Simulation summary

Task: estimate the HSE06 result for Ge10Se3 (Im-3, No. 204).
Answer: calculated band gap 0.95 eV

Q: What does PBEsol give for Mg3N2 (R-3c) (temperature: 300)?
A: The lattice thermal conductivity along the most conductive direction at room temperature from the Boltzmann transport equation with PBEsol is 15.54 W/m·K, the PBEsol-BTE mean phonon thermal conductivity at room temperature neglecting phonon-isotope scattering is 15.13 W/m·K, the proportion of heat-carrying phonon scattering caused by 4-phonon interactions at room temperature (Peierls-Boltzmann equation, DFT-PBEsol) is 3.2 %, the phonon mean free path at 50% cumulative lattice thermal conductivity at room temperature (BTE, PBEsol) is 35.9 nm, the a-axis lattice thermal conductivity at room temperature (BTE, PBEsol) is 13.97 W/m·K and the κph,b (300 K, PBEsol BTE) is 13.97 W/m·K.

Task: estimate the r2SCAN result for B5Sc2V (Cmcm, No. 63).
Answer: cell volume per atom 9.7 Å^3/atom

Task: estimate the r2SCAN+rVV10 result for Ge2Li2Mg3Te6 (R-3m, No. 166).
Answer: net magnetization 0.00 Bohr magnetons per atom